ScAl₃ (Pm-3m, #221), freestanding [111]-oriented nanowire, 1.31 nm in diameter,, periodic Al₄₂Sc₁₄ cell of 56 atoms, current parallel to the wire, at 300 K; PBEsol on rescaled r2SCAN geometries (remark: not checked against measurements); ballistic conductance 3.51 G₀; ballistic conductance per cross-sectional area 0.203 ×10¹⁵ S/m²; ratio to the bulk's ballistic conductance per area 0.369; ratio to the bulk's conductivity (at the same constant relaxation time) 0.100
product complex for SiCl(CH₃)₃ + Si(OH)(OSiH₃)₃ → Si(OH)(CH₃)₃ + SiCl(OSiH₃)₃ in the gas phase, singlet; second reactant: a molecular model of a lone silanol; surface modeled: silica; ωB97X-D3(BJ); entropy at 298 K and 1 bar relative to the separated reactants -189.2 J/(mol K); total Hirshfeld charge on the first reactant's atoms 0.08 e
gas-phase electron-impact dissociative ionization AuCl(CO) + e⁻ → Cl⁺ + Au(CO) + 2e⁻; ωB97M-V//ωB97X-D3(BJ) (remark: not checked against measurements); thermochemical threshold energy at 0 K 17.66 eV
reaction Co(acac)* + O* → Co(CH3C(O)CHC(CH2)O)* + OH* on Co(0001), acac: acetylacetonate; optB88-vdW//rev-vdW-DF2 (remark: this method puts whole depositions too far uphill); reaction energy (each species adsorbed separately) 0.03 eV
Si₃N₄ (P6₃/m, #176), cleavage fracture on (11-20) planes, β-Si₃N₄ structure, cleaved with one atomic layer's atoms divided between the two surfaces, both N-terminated; r2SCAN+rVV10 on r2SCAN geometries (remark: not checked against measurements; this cut was chosen for its relaxed work, and a flat one may break fewer bonds); rigid work of separation (both faces together, unrelaxed) 8.17 J/m²; peak traction (in rigid separation, estimated at r2SCAN's peak opening) 60.8 GPa
wurtzite-type ZnO(10-10), clean surface, ligand transfer O* + Htfac → O-H* + tfac* (tfac = trifluoroacetylacetonate), which hands tfac to a top Zn atom (originally bonded to 3 O), cell area 1.34 nm²; RPBE//r2SCAN+rVV10 (remark: not checked against measurements; a higher saddle may lie on the way; a lower path may exist; the saddle covers only a later part of the step; the saddle covers only part of the step; the saddle may be that of another motion); reverse barrier 0.52 eV
CH₂ClCHCl⁺ formation from gas-phase CH₂ClCH₂Cl (e⁻ + CH₂ClCH₂Cl → CH₂ClCHCl⁺ + H + 2e⁻), parent molecule: 1,2-dichloroethane; PBE0-D3(BJ)//ωB97X-D3(BJ); thermochemical threshold energy at 0 K 12.11 eV
aqueous conversion of [Cu(C3H10N2)(H2O)3]²⁺ (square pyramidal, doublet, ligand bound by 2 amine N) to [Cu(C3H10N2)(H2O)4]²⁺ (octahedral, doublet, ligand bound by 2 amine N), balanced by liquid water; ligand, in any protonation state: 1,3-diaminopropane; r2SCAN-D4/SMD//B3LYP-D4 with no outer waters (remark: not checked against measurements; a structure keeps a stray imaginary mode); standard Gibbs energy change at 25 °C 0.6 kJ/mol